Si, (Te_Si + Zn_Si) complex, charge +1, spin 1/2, about Cs symmetry, nucleus: Si with 4 Si at 2.36 to 2.37 Å, 3.8 Å from the atom with the most spin, mean of 2 alike | DFT-HSE06 (remark: probably depends on the cell's size; the isotropic part lacks core polarization) | ²⁹Si isotropic hf coupling (Axx + Ayy + Azz)/3: -7.40 MHz | anisotropic ²⁹Si hyperfine constant b (A∥ = a + 2b): -4.33 MHz
wurtzite Al0.67Sc0.33N(0001) capacitor with short-circuited Mo(110) electrodes, 8 cation planes thick, ordered alloy with zigzag chains of the rarer cation, bcc Mo strained to fit the film, abrupt single-domain model, polarized from bottom to top, with one N vacancy in the layer of cation plane 5 from the bottom, one per 83 Å², neutral cell | PBEsol with a finer k-mesh on r2SCAN+rVV10 geometries (remark: not checked against measurements) | energy of vacancy formation (uncorrected, N2 reservoir at 0 K): 4.29 eV
the reaction CH4* → CH3* + H* on Al-terminated Ni2Al3(10-11) | harmonic transition-state theory on r2SCAN+rVV10//rev-vdW-DF2 (remark: the same calculation in rev-vdW-DF2 missed its lab check on barriers) | log₁₀ of the forward rate constant kf (s⁻¹) at 200 °C: -0.6 | log₁₀ of the forward rate constant kf (s⁻¹) at 300 °C: 1.2 | log₁₀ of the forward rate constant kf (s⁻¹) at 400 °C: 2.5 | log10 kb (s⁻¹ per site, unit coverages) at 300 °C: -2.1 | log10 of the probability of reaction per surface impingement from the gas at 300 °C: -9.9
polar Pca2₁ ZrO2 containing Er on 6.25% of cation sites together with compensating O-site vacancies on 1.56% of O sites, (111)-oriented film at +2% epitaxial strain, biaxial, one Zr30Er2O63 special quasirandom structure, uniform switching through the t-phase | DFT-r2SCAN (remark: not checked against measurements) | polarization reversal barrier: 19.9 meV per formula unit | energy difference between the reversed and initial states at fixed dopant positions: 9.8 meV per formula unit | Psp (half the switching charge along c): 39.9 μC/cm²
GaAs, (O_As + Si_Ga) complex, charge +1, spin 1/2, about C1 symmetry, nucleus: O with 1 Si at 1.62 Å and 1 Ga at 1.98 Å, part of the defect, 3.08 Å from the atom with the most spin | r2SCAN on HSE06 geometries (remark: this charge is never the stable one; in a test radical the isotropic part was over 25% off the all-electron value) | ¹⁷O isotropic hyperfine coupling constant: -89.6 MHz | ¹⁷O anisotropic HFCC A_aniso (A∥ = A_iso + 2A_aniso): -4.73 MHz
α-quartz SiO2(0001) carrying 9.7 F per nm², etch step (*O)2SiF2 + Cl(g) → (*O)SiClF2 + *O• (Cl• breaking the Si-O back bond, from the Si side), cell area 1.44 nm² | HSE06-D3(BJ)//r2SCAN+rVV10 (remark: this method missed its lab check on barriers; semilocal DFT tends to lower or remove radicals' barriers) | E(TS) − E(adsorbed state): 1.65 eV | reverse activation barrier, Ea,rev: 0.32 eV | max_(i<j) (Ej − Ei) along the reaction path: 1.65 eV
model 2 of the amorphous SiO2/amorphous InGaZnO4 heterostructure, O atom (bonded to 1 H at 0.97 Å, 1 Si at 1.69 Å and 1 In at 2.25 Å; bonded to the added H; 0.8 Å into the amorphous SiO2 from the interface) at N on O's site with added H (charge +5; spin moment 1 μB; 0.9 Å into the amorphous InGaZnO4 from the interface) in a stack | PBEsol ΔSCF on HSE06 geometries (remark: atoms' shifts narrowly missed their lab check; one small model of the interface; the mean of any spin-split line; includes a wider rearrangement of the stack; an unsure alignment; atoms move off their sites) | O 1s core-level shift (CLS) referenced to the same atom in the defect-free cell: 3.06 eV
H2 adsorbed on silicon-terminated PtSi(011) (lattice axes b < a < c) with a precoverage of 11.4 F per nm², A = 1.58 nm² | r2SCAN+rVV10//rev-vdW-DF2 (remark: the same calculation in rev-vdW-DF2 missed its lab check on clean surfaces; the surface itself rearranges; the layer rearranges into a lower form than its reference; an adsorbed state may be short-lived; the search may have missed a lower arrangement of the layer; may include a further rebuilding of the surface; the layer is metastable) | ΔE_ads (negative for stable adsorption): -0.06 eV | change in adsorption energy relative to the clean surface (positive = weaker binding): -0.01 eV
Ge, Ti_i center, at the measured lattice, charge +2, spin 1, about C3v symmetry, nucleus: Ge with 4 Ge at 2.43 to 2.52 Å and 1 Ti at 2.61 Å, 2.61 Å from the atom with the most spin | r2SCAN on HSE06 geometries (remark: a mean over unlike nuclei or directions) | spin-up minus spin-down electron count in the atom's Voronoi cell: 0.052 electrons
β-Si3N4(0001) with 6.0 OH and 6.0 NH per nm², band of the antisymmetric C-H stretch of CH3 bonded to Si (6 modes per cell) at the reacting site after the step O-H* + SiMe3(NMe2) → O-SiMe3* + HNMe2, 1.5 nm² cell | r2SCAN+rVV10 (remark: not checked against measurements; the product may have lower forms) | out-of-plane IR intensity per cell: 16 km/mol
monoclinic HfO2, (S_O + Sr_Hf) complex, charge -1, spin 1/2, on the O site with 3 Hf at a mean 2.08 Å, about C1 symmetry, nucleus: O with 4 Hf at 2.14 to 2.29 Å, 2.91 Å from the atom with the most spin | r2SCAN on HSE06 geometries (remark: this charge is never the stable one) | electric quadrupole interaction constant eQV_zz/h of O-17: -0.99 MHz | spin-up minus spin-down electron count in the atom's Voronoi cell: 0.014 electrons
zinc-blende GaP (F-43m), vacancy of Ga next to a vacancy of P, charge -2, atom: P with 3 Ga at 2.31 to 2.32 Å, 2.1 Å from the defect | r2SCAN ΔSCF (remark: such values missed their lab check, which had only other elements; one k-point can split like atoms by about 0.3 eV) | P 2p XPS chemical shift relative to the defect-free host: -1.45 eV | initial-state contribution to the P 2p core-level shift relative to the perfect crystal: -1.45 eV | final-state contribution to the P 2p core-level shift relative to the perfect crystal: 0.00 eV
Mo monomer on Al(111) with a quarter of the first-layer atoms replaced by W | transition-state theory on r2SCAN+rVV10 (remark: not checked against measurements; a lower route may have been missed; the adatom is partly embedded, or the surface buckles under it; the added element's arrangement is assumed; the prefactor is assumed, and may be tenfold off) | exchange rate per path with a surface atom at 25 °C: 0.026 s⁻¹ | exchange rate per path with a surface atom at 100 °C: 22 s⁻¹ | exchange rate per path with a surface atom at 250 °C: 49000 s⁻¹ | exchange rate per path with a surface atom at 400 °C: 3.5e+06 s⁻¹
the transition state of the gas-phase protolysis AlH(CH3)2 + CH3SH → AlH(CH3S)(CH3) + CH4, singlet path | ωB97X-D3(BJ) | d(Al–C) of the breaking bond: 2.10 Å | Mayer bond order for the Al-C bond being cleaved: 0.70 | d(H–S) of the breaking bond: 1.58 Å | Mayer bond order for the H-S bond being cleaved: 0.53 | r(Al–S) for the bond being formed: 2.37 Å | Mayer bond order of the forming Al-S bond: 0.62
amorphous In-Ga-Zn oxide (In:Ga:Zn = 2:1:3), Zn atom (bonded to 4 O and 1 H; to 4 O without the defect; 1.75 Å from the defect) at interstitial H (charge -1; as H on metal; nearest metals Zn at 1.5 Å, Zn at 1.8 Å, Zn at 1.9 Å, Zn at 2.9 Å and Zn at 3.4 Å) | LAK on r2SCAN geometries (remark: such values missed their lab check; a learned potential made the glass; usually not the lowest form at this charge; includes a lasting rearrangement of the glass) | ⁶⁷Zn C_Q: 21.8 MHz
hexagonal Os (P63/mmc, hexagonal), under [10-10] uniaxial tensile stress | DFT-r2SCAN | ε_trans (⊥ load, ⊥ [-12-10]) at ε_axial = +1%: -0.2 % | ε_trans (⊥ load, ⊥ [-12-10]) at ε_axial = +2.5%: -0.5 % | ε_trans (⊥ load, ⊥ [-12-10]) at ε_axial = +5%: -1.1 % | ε_trans (⊥ load, ⊥ [-12-10]) at ε_axial = +7.5%: -1.7 % | ε_trans (⊥ load, ⊥ [-12-10]) at ε_axial = +10%: -2.3 % | ε_trans (⊥ load, ⊥ [-12-10]) at ε_axial = +12.5%: -3.0 %
F on O's site in amorphous InGaZnO4 (cooled at 3 K/ps), at an O site originally bonded to Zn at 1.96 Å, Ga at 2.02 Å, In at 2.19 Å, In at 2.26 Å | DD-PBE0 (remark: a learned potential made the glass; not checked against measurements; one site in one model) | Fermi level, counted upwards from the conduction band minimum, at which the ion takes two electrons and parts into a neutral O vacancy and a distant ion (charge +1): 0.31 eV
an O vacancy near the interface of amorphous SiO2 on β-Ga2O3(010), 0.9 Å into the β-Ga2O3 from interface 1, at a site bonded to 3 Ga | HISS (remark: one site in one model; a metastable level in HSE06; the same calculation in HSE06 missed its lab check) | ε(+2/+1) above the β-Ga2O3 valence band maximum: 3.81 eV | ε(+1/0) above the β-Ga2O3 valence band maximum: 3.34 eV
tetragonal (P42/nmc) Hf0.5Zr0.5O2 with La on 3.12% of the cation sites, Gd on 3.12% of the cation sites and compensating vacancies on 1.56% of the O sites, stress-free, one quasi-random Hf15Zr15LaGdO63 cell | r2SCAN+rVV10 (remark: the tetragonal cell is distorted, and is tetragonal only on average) | mean bond distance of Gd to its bonded neighbours: 2.343 Å
individual Ni adatom at the Rh(111) B-step with triangular microfacets | RPBE (remark: the same calculation in r2SCAN+rVV10 missed its lab check on barriers) | Ea for hopping on the upper terrace: 0.158 eV | hopping activation energy along the base of the step: 0.460 eV | activation energy for hopping down over the step edge, starting at the upper edge: 0.481 eV | Schwoebel barrier for hopping over the step edge (descent saddle less terrace saddle): 0.342 eV | push-out barrier for step descent, from the upper edge: 0.480 eV | ESB for descent by exchange (descent transition state relative to terrace transition state): 0.341 eV
β-SiC, (B_Si + B_Si) complex, 3C polytype, charge 0, Cs symmetry, atom: the defect's B with the shorter distance to its nearest C, with 4 C as neighbours | DFT-r2SCAN | on-site force constant along the stiffest axis (all other atoms fixed): 24.5 eV/Å² | on-site IFC (intermediate axis, other atoms fixed): 17.9 eV/Å² | on-site IFC (softest axis, other atoms fixed): 8.03 eV/Å²
α-Al2O3 (R-3c, rhombohedral), (C_O + Mg_Al) complex, charge 0, spin 1/2, about C1 symmetry, nucleus: Al with 6 O at 1.83 to 1.98 Å, 2.88 Å from the atom with the most spin | DD-PBE0 on HSE06 geometries (remark: the isotropic part lacks core polarization) | isotropic hyperfine parameter a for ²⁷Al: 18.2 MHz | axial part b of the aluminum-27 hyperfine interaction (A∥ = A_iso + 2b): 1.65 MHz
an extra W atom in amorphous Ta3N5, Fermi level at mid-gap | HSE06 on r2SCAN geometries (remark: not checked against measurements; a learned potential made the glass) | ground-state charge state: 6 e
h-BN (P63/mmc, hexagonal), (C_B + Vac_B) complex, at the measured lattice, charge 0, spin 1, about Cs symmetry, nucleus: N with 2 B at 1.39 to 1.41 Å, 2.73 Å from the atom with the most spin | DFT-HSE06 (remark: not fully relaxed) | isotropic ¹⁴N hfcc: 51.0 MHz | ¹⁴N dipolar HFCC A_dip (A∥ = A_iso + 2A_dip): 18.4 MHz | CQ(¹⁴N): 3.48 MHz | η: 0.19 | spin-up minus spin-down electron count in the atom's Voronoi cell: 0.749 electrons | s-orbital spin population in the atom's PAW sphere: 0.045 electrons